Calculated properties

orthorhombic Ag3Sn, (100)-oriented surface, 9.6 Å thick film
functional: LDA
electronic DOS in a window of about ±0.2 eV centered on the Fermi energy: 0.266 states/eV per atom

Fe2ZnAl (space group I-4m2, #119)
functional: r2SCAN+rVV10
average volume per atom: 12.6 Å³ per atom

h-Fe3O4 (space group Cmcm, #63), As replacing O (site 2 of 3), 1/24 substitution
functional: MS-B86bl
remark: doubtful: the cells may differ in a second way, such as a distortion that only some of them made, so their differences needn't come from the stated change
electronic DOS in a window of about ±0.4 eV centered on the Fermi energy: 0.287 states/eV per atom
spin polarization P close to the Fermi level: 18.32 %
net spin magnetic moment per cell: 1.041 μ_B

MnPt5Ni6 (space group Cmmm, #65)
functional: r2SCAN
remark: doubtful
average volume per atom: 13.0 Å³ per atom

Hf3IrAu2Al3 (space group P31m), neutral Hf-on-Au antisite, 27-atom cell
functional: vdW-DF3-opt2
electronic DOS in a window of about ±0.4 eV centered on the Fermi energy: 0.581 states/eV per atom

MgRhZn (space group I4/mmm, #139), (001)-oriented surface, 13.6 Å thick film
functional: r2SCAN
surface formation energy: 0.82 J m-2

VMo2 (space group C2/m, #12), (001)-oriented surface, 17.4 Å thick film
functional: MGGAC
electronic DOS in a window of about ±0.2 eV centered on the Fermi energy: 0.643 states/eV per atom

VMo, (001)-oriented film, slab thickness ca. 12 Å, Miller indices {100} referred to the underlying cubic lattice
functional: HSE06
WF: 3.97 eV

Al3GaSi2O10 (space group Cm, #8)
functional: r2SCAN
remark: doubtful: two programs disagree under PBEsol
m_h* (harmonic average over directions): 2.696 mₑ

CaHfV2O8 (space group I-4m2, #119), (100)-oriented surface, 10.5 Å thick film
functional: HSE06
computed E_gap: 4.07 eV

TaMo (space group I4/mmm, #139), (110)-oriented surface, 11.2 Å thick film
functional: r2SCAN+SOC
remark: doubtful: it includes the strain energy of another functional's geometry
surface formation energy: 3.49 J m-2

MoRuGe (space group P-6m2)
functional: MACE-MPA-0 (machine-learned potential)
stiffness matrix element C44: 45.67 GPa
ν_VRH: 0.403
polycrystalline P-wave velocity: 6.182 km/s
polycrystalline shear wave velocity: 2.490 km/s
elastic Debye temperature θ_D: 342.5 K